[DFT (PBEsol)] ordered LaRh2Ga0.5Al1.5 in P-4m2: frequency of the lowest Γ-point optical mode (negative values denote imaginary frequencies) = 47.85 cm-1
[MACE-MPA-0 (machine-learned potential)] PbNi4La in Cmmm: volume per atom = 16.8 Å3/atom
[r2SCAN meta-GGA] Zn5Ag in Cmmm, uniaxial [010] strain of -2.25%, laterally clamped: mean density of states in a window of roughly ±0.2 eV centred on EF = 0.280 states/eV per atom, strain-induced change in total energy = 3.587 meV/atom, uniaxial stress σ (positive in tension) = -3.391 GPa
[r²SCAN+D3(BJ)] C9H9ClN2O2 in P-1, +0.8% (001) biaxial strain: maximum distance from Cl to its first-shell neighbors = 1.747 angstrom, (001) out-of-plane strain = -0.824 %
[DFT-LDA] KBiSTe in R3m, R3m order with 50% unlike pairs: total energy with respect to the R3m configuration with 33% unlike-atom pairs = 17.58 meV/atom
[DFT (PBEsol)] Ba4ZrSn2RuO12 in R-3m: hole effective mass (harmonic mean over directions) = 3.340 m₀, largest atomic spin magnetic moment = 1.371 μ_B
[DFT (PBEsol)] Ta4Ir5As5 in I-4: electron effective mass = 0.31 m₀
[BLYP] Ni4LaSi in Cmmm, with the lattice vectors of LaNi4Co: computed band gap = 0.00 eV
[DFT (PBEsol)] HgBe4Se2Te3 in R3m: volume per atom = 22.2 Å3/atom
[DFT-LDA] CoIrScB2 in I-4m2: mean density of states in a window of roughly ±0.2 eV centred on EF = 0.477 states/eV per atom
[r2SCAN meta-GGA] AlNi6Co5 in Immm: frequency of the lowest Γ-point optical mode (negative values denote imaginary frequencies) = 138.2 cm-1
[PET-OMat-S (machine-learned potential)] Ga3Co2Ta3 in P-62m: B0 = 169 GPa
[MACE-MPA-0 (machine-learned potential)] Ni7Hf in P-6m2, applied [1-100]–[0001] shear of +2.4%: strain-induced change in total energy = 1.188 meV/atom, tangential stress = 1.323 GPa
[SOGGA] Co4NiCu3 in R-3m: computed band gap = 0.00 eV
[DFT-LDA] full-Heusler ZrCo2Ga in Fm-3m, -1% biaxial strain in the (001) plane: volume per atom = 12.9 Å3/atom
[DFT (PBEsol)] Sr3Sn2GeF18 in R32: computed lowest direct band-gap energy E_dir = 5.574 eV